Calculated properties

compound  case  functional  remark  domain wall formation energy (DWE) [mJ/m²]
180° ferroelectric domain wall parallel to (010) in the polar orthorhombic (Pca2_1) phase of Hf0.929Si0.071O2  Pbca-type wall with reversal of the tetragonal pattern, polar layer facing polar layer, one random supercell of 168 sites  r2SCAN on r2SCAN+rVV10 geometries  not checked against measurements  29